Calculated properties

According to rev-vdW-DF2, the O2_ad → 2 O_ad step on the Si-terminated (112) slab of tetragonal WSi2 (remark: this method missed its lab check; it probably has a faster way to split; no saddle, as the path falls straight to the products; a reactant or product has no intact minimum) has an energy of the highest point on the proposed path relative to the gas-phase reactant of -2.93 eV.
At the B2GP-PLYP-D3(BJ)//ωB97X-D3(BJ) level, the polar dissociation of an isolated RuHCl molecule to RuCl⁺ and H⁻ by electron impact (remark: not checked against measurements; a ground state's spin is unsure) shows a 0 K thermochemical limit for the reaction of 9.96 eV.
According to r2SCAN meta-GGA, a Mg_Si center in Si-I (defect charge of -2) (remark: such values missed their lab check; one k-point can split like atoms by about 0.3 eV; the frozen core may make Si's shifts 10 to 20% too large) has an initial-state contribution to the Si 2p XPS binding-energy shift from the pristine crystal, averaged over 4 atoms 2.5 Å from the defect centre of -1.54 eV and an initial-state contribution to the Si 2p XPS binding-energy shift from the pristine crystal, averaged over 11 atoms 3.9 Å from the defect centre of -0.61 eV.
At the LAK level, a V_O defect in the TaN(001)–a-Al2O3–TaN(001) sandwich (1.9 Å from the outermost electrode layer at interface 1, site with 2 Al + 1 Ta nearest neighbours, areal density 8.0×10¹³ cm⁻²) (remark: one site in one model; unstable Bader basins) shows a number of electrons donated to the metal gate by the defect, Bader partitioning of 0.70.
According to r²SCAN with HSE06 band edges, Na on Li's site in ferroelectric LiTaO3 (R3c) (remark: the carriers may be the host's own; a charge may not be stable; the host's gap is unsure; the carriers probably lie mostly on the host's atoms) has a (+4/+3) thermodynamic transition level above the valence band edge of 0.45 eV and a (+4/+3) thermodynamic transition level below the conduction band edge of 4.99 eV.
At the RPBE level, the (40-41) twin interface in MoP (WC type) (remark: not checked against measurements; the cut leaves faces that lie above the crystal's plain ones) shows a W_sep of 2.80 J/m².
At the B3LYP-D4/C-PCM level, the third transition state in the aqueous cleavage of the Si-O bond of Si(OH)F2-OSiH3 (a cluster model of SiO2) by F⁻ (6 further explicit waters, etchant at 1 mol/L, associative path; at this point: H transfer) shows a distance between the central Si and the leaving O of 1.769 Å and an unsigned wavenumber of the imaginary mode of 82 cm⁻¹.
According to r²SCAN-D4/SMD//B3LYP-D4, Sn–O bond cleavage in Sn(OH)2F-OSn(OH)3 (a cluster model of SnO2) by HF together with H3O⁺ in aqueous solution (route starting with metal binding of the new group, in 1 M pre-associated etchant with 3 extra explicit solvent waters) (remark: this method missed its lab check; in ωB97M-V/SMD it lies below a neighboring minimum, so is no barrier from that side; includes the metal's uptake of water; the metal may hold too few waters; forms with a further bridge, which can be much lower, were left out) has a TS2 free energy vs. free reactants (2 H transfers, 25 °C) of -116.0 kJ/mol.
According to HSE06 on r²SCAN geometries, an In atom (bonded to 6 O; 3.57 Å from the defect) at an O vacancy holding one H (charge +1; as H on metal; the missing O was bonded to 2 In and 1 Zn; nearest metals Zn at 1.8 Å, In at 2.0 Å, In at 2.3 Å, In at 3.3 Å and Zn at 3.5 Å) in amorphous 2:1:3 indium-gallium-zinc oxide (remark: such values missed their lab check, which had only other elements; a learned potential made the glass) has a C_Q (e²qQ/h) of ¹¹⁵In of 144 MHz.
At the r²SCAN with spin–orbit coupling + Boltzmann transport with a constant mean free path level, La2CCl (R-3m) (r2SCAN structure) (remark: not checked against measurements) shows a transverse orbital magnetoresistance Δρ/ρ at Bλ = 100 T nm (averaged over three axes) of 0.30 %, a transverse orbital magnetoresistance Δρ/ρ at Bλ = 1000 T nm (averaged over three axes) of 17 %, a longitudinal orbital magnetoresistance Δρ/ρ at Bℓ = 100 T nm, averaged over three axes of 0.12 % and a longitudinal orbital magnetoresistance Δρ/ρ at Bℓ = 1000 T nm, averaged over three axes of 5.8 %.
At the ωB97M-V//ωB97X-D3(BJ) level, the polar dissociation of an isolated HfBr4 molecule to HfBr3⁺ and Br⁻ by electron impact (remark: not checked against measurements) shows a 0 K thermochemical limit for the reaction of 8.82 eV.
According to r²SCAN+rVV10, lanthanum-doped tetragonal ZrO2 (space group P42/nmc) with La on 6.25% of its cation sites and compensating vacancies on 1.56% of its O sites (coherent with the (111) plane of the polar phase at 0% biaxial strain, in its own most stable orientation, one SQS supercell (Zr30La2O63)) has a volume per cation of 34.42 Å^3 and an average in-plane stress (positive = tensile, negative = compressive) of 1.3 GPa.
At the harmonic transition-state theory on optB88-vdW//rev-vdW-DF2 level, the reaction Ti(CH3CH(CH3)O)(CH3C(CH3)O)* → Ti(CH3CH(CH3)O)* + CH3C(CH3)O* on Al-terminated Al3Ti(110) (remark: the same calculation in rev-vdW-DF2 missed its lab check on barriers; the program warned about an electronic state; the saddle has no imaginary mode on a rigid slab) shows a 200 °C forward rate constant, log10(k/s⁻¹) of -1.5, a 300 °C forward rate constant, log10(k/s⁻¹) of 1.0 and a 400 °C forward rate constant, log10(k/s⁻¹) of 2.7.
According to optB88-vdW//rev-vdW-DF2, the elementary step BH3* + Cl* → BH2* + HCl* on Rh(111) (remark: not checked against measurements) has a ΔE_rxn (species adsorbed separately) of 1.30 eV.
At the HSE06 on r²SCAN geometries level, an O atom (bonded to 1 In and 3 Zn at 1.96 to 2.11 Å) in InGaZnO4 quenched into the amorphous state at 3 K ps⁻¹ (defect-free quenched configuration #3) (remark: such values missed their lab check; a learned potential made the glass) shows a ¹⁷O quadrupolar coupling constant C_Q of -2.88 MHz.
At the ωB97M-V//ωB97X-D3(BJ) level, gaseous HfCl(OMe)2 (name: chlorodimethoxohafnium) (remark: not checked against measurements) shows an ionisation energy (vertical) of 6.76 eV, an ionization energy (adiabatic) of 6.50 eV, a VEA of 0.56 eV, an EA (adiabatic) of 0.62 eV and a vertical detachment energy (VDE) of the anion of 0.68 eV.
According to HSE06 (partly with r²SCAN force constants) + T-matrix, Cl on P's site in zinc-blende GaP (F-43m) (charge +2) (remark: not checked against measurements; the defect's scattering is probably a little low; a weak resonance can come from the cell's size) has a ν_res for phonon scattering of 2.1 THz.
At the r²SCAN on r²SCAN+rVV10 geometries level, an N atom (in C5H15N2Si; bonded to 2 C and Si) of the adsorbed product of the step O-H* + SiMe2(NMe2)2 → O-SiMe(NMe2)2* + CH4 on α-cristobalite SiO2(101) with 4.9 single silanols per nm² (coverage 0.61 per nm²) (remark: the product may have lower forms) shows a Bader atomic charge q(N) in the electronic ground state of -1.56 e, a Bader charge of N with the core hole (hole charge included) of -1.33 e and a screening electrons gained by the adsorbate with the core hole (Bader count, which overstates charge transfer) of 0.08.
According to GGA-PBEsol, wurtzite AlN with Zn on 8.33% of the cation sites and V on 4.17% of the cation sites (stress-free, one quasi-random Al42Zn4V2N48 cell) (remark: the same calculation in r2SCAN+rVV10 missed its lab check) has an ε∞,⊥ of 5.09 and an ε∞ (E ∥ c) of 5.35.
According to B2GP-PLYP-D3(BJ)//ωB97X-D3(BJ), the gas-phase dissociative electron attachment e⁻ + Fe(CO)3(NCMe) → Fe(CO)3⁻ + MeCN (NCMe: acetonitrile) (remark: not checked against measurements; spin-contaminated; a ground state's spin is unsure) has a 0 K thermochemical limit for the reaction of -0.59 eV.
According to r2SCAN meta-GGA, an O atom (bonded to 1 In and 3 Ga; to 3 Ga without the defect; 3.77 Å from the defect) at interstitial H (charge -1; as a hydroxyl; nearest metals Ga at 2.4 Å, In at 2.5 Å, In at 2.8 Å, Ga at 2.9 Å and Ga at 3.0 Å) in amorphous ternary oxide containing indium and gallium in a mole ratio of 1 to 2 (remark: not checked against measurements; a learned potential made the glass; it may ionize in a larger cell; metals trap two of the electrons, and in HSE06 such forms are almost never as stable as charge +1; without the cell's charged background, about 0.2 eV higher per unit of positive charge; with the core hole its sign may differ) has a ΔEB(O 1s, initial state) with respect to the pristine-film O average of 0.28 eV and a defect-induced initial-state shift in the O 1s binding energy of the same atom of 0.19 eV.
According to optB88-vdW//r²SCAN+rVV10, an inhibitor layer of butanoic acid (bound by nPrCOOH → C4H7O2* + ½ H2) on Cu (111), bare (1.48 nm² periodic slab model) (remark: r2SCAN+rVV10 missed its lab check on layers' densities and losses) has a reaction energy per additional molecule on increasing the coverage from 0 to 0.7 nm⁻² of -0.78 eV, a reaction energy per additional molecule on increasing the coverage from 0.7 to 1.3 nm⁻² of -0.89 eV, a reaction energy per additional molecule on increasing the coverage from 1.3 to 2 nm⁻² of -0.86 eV, a reaction energy per additional molecule on increasing the coverage from 2 to 2.7 nm⁻² of -1.02 eV, a reaction energy per additional molecule on increasing the coverage from 2.7 to 3.4 nm⁻² of -1.01 eV and a reaction energy per additional molecule on increasing the coverage from 3.4 to 4 nm⁻² of -0.96 eV.
At the rev-vdW-DF2 level, C at the coincidence interface of Ru(0001) with two sheets of graphene (one solute atom per 0.82 nm², matched at 13:16 surface cells, rotated by 13.9°, graphene strained by -1% and -1%) (remark: not checked against measurements; an idealized interface, with no sites tried inside the graphene) shows an E_seg at the most stable segregation site, relative to an interstitial site in bulk Ru (negative if bound) of -0.24 eV.
According to DFT-LDA, polar o-HfO2 co-doped on the cation sublattice with La (6.25%) and Nb (6.25%) (unstressed, one Hf28La2Nb2O64 SQS, uniform polarization inversion, SA-type oxygen displacement across the cation planes, Pbcm structure on the path) (remark: not checked against measurements) has a ΔEsw (switching barrier) of 145.2 meV per formula unit, an energy offset of the reversed-polarization state from the starting state, without dopant migration of 1.8 meV per formula unit and a Ps along c (ΔP/2) of 67.7 μC cm⁻².